{"formula": "trigonal Sr₅PbTe₆", "sg": "P3̄1m", "xc": "hybrid DFT (HSE06)", "theoretical min. direct gap [eV]": 3.003}
{"formula": "trigonal RhC₆N₆H₃", "sg": "P3̄1m", "case": "biaxially strained by +2.4% in the (0001) plane", "xc": "hybrid DFT (HSE06)", "theoretical min. direct gap [eV]": 7.089, "harmonic mean of the directional hole effective masses [m0]": 3.123, "strain energy per atom [meV per atom]": 0.972, "average in-plane stress (σxx + σyy)/2 (tensile > 0) [GPa]": 0.478}
{"formula": "rhombohedral CdHg₂S₂Se", "sg": "R3m", "xc": "hybrid DFT (HSE06)", "theoretical min. direct gap [eV]": 0.633}
{"formula": "monoclinic C₂₂H₁₂S₂", "sg": "P2₁", "xc": "M06-SX", "theoretical min. direct gap [eV]": 2.358}